Computed values

At the PBE level, zinc-blende GaP (F-43m) shows a ΔE_f of -0.4 eV atom⁻¹. In experiments on it, the formation enthalpy is -102 kJ/mol (cubic).
According to SevenNet-0 (machine-learned potential), CuLa₂S₄ (I4/mmm, #139) has a ΔE_f of -1.6 eV atom⁻¹.
At the PET-OMAD-S (machine-learned potential) level, AlSc₃YN₅ (Cm, #8) shows a ΔE_f of -1.8 eV atom⁻¹.
At the LDA level, PdCuNaH₄ (I4̄m2, #119) (remark: doubtful: it includes the strain energy of another functional's geometry) shows a ΔE_f of 0.0 eV atom⁻¹.